Computed values

Task: estimate the result of a mean-field microkinetic model on optB88-vdW//rev-vdW-DF2 (worse than guessing on published processes) for thermal ALD of TiSi2 on Si/Ti-terminated C54-TiSi2(131) (axes a < b < c) from TiF4, then SiCl4, then H2 (doses: 10 Pa for 2 s then 100 Pa for 10 s then 100 Pa for 10 s, with 5 s purges) (remark: this model missed its lab check; some by-products' volatility is assumed; no growth of TiSi2; that may be false, as this functional puts deposition too far uphill).
Answer: net Si growth per cycle (100 °C) 0.00 atoms/nm², net Ti growth per cycle (100 °C) 0.00 atoms/nm², net Si growth per cycle (200 °C) 0.0066 atoms/nm², net Ti growth per cycle (200 °C) 0.00 atoms/nm², net Si growth per cycle (300 °C) 0.00 atoms/nm² and net Ti growth per cycle (300 °C) 0.00 atoms/nm²

Q: What does optB86b-vdW on r2SCAN geometries give for vacancy-mediated migration of Ge in trigonal N1 Nb2 (space group P-31m, #162) (on Nb's site, paired with a vacancy of Nb) (remark: not checked against measurements)?
A: The solute-vacancy binding energy (positive if they attract) is 0.79 eV.